Computed values

| compound | system | method | remark | summed spin population Σρ(Hf) [electrons] | summed spin population Σρ(Ni) [electrons] | summed spin population Σρ(O) [electrons] |
|---|---|---|---|---|---|---|
| monoclinic HfO2 | Ni_Hf center, spin-1/2 center with charge -1 and roughly C1 symmetry | PBEsol on HSE06 geometries | the ground state is unsure | 0.02 | 0.77 | 0.21 |